DFT results

Al1 In1 N2 (space group Cm, No. 8), -0.75% biaxial strain in the (001) plane by LDA -> hole mass (harmonic mean over directions) 0.410 m_e
B1 magnesium oxide, +1% biaxial strain in the (001) plane by PBEsol -> hole mass (harmonic mean over directions) 0.836 m_e, energy relative to the unstrained cell 1.709 meV/atom, mean in-plane stress, positive in tension 3.143 GPa
MgZnO2 (space group Cm), at 3 GPa by mBJ -> hole mass (harmonic mean over directions) 1.605 m_e
octalithium plumbate (Li8PbO6) (space group R-3, No. 148) by LAK (remark: doubtful) -> hole mass (harmonic mean over directions) 1.650 m_e